Computed values

Calculations on a (11$\bar{2}$0)-oriented slab of PdAu (t$_{film}$ ≈ 7 Å, surface ∥ parent {110}_cubic, outermost Pd → Pt) with GGA-PBE yield a DOS near E$_{F}$ (about ±0.2 eV) of 0.903 states/eV per atom. With HSE06@PBE, we obtain for the (110) surface of chalcopyrite AgAlSe2 (I-42d) (4.2 Å film) a calculated smallest valence-to-conduction band gap at the same k-point of 3.805 eV. When bulk AgAlSe2 (chalcopyrite, I-42d) is measured, the band gap is 2.55 eV.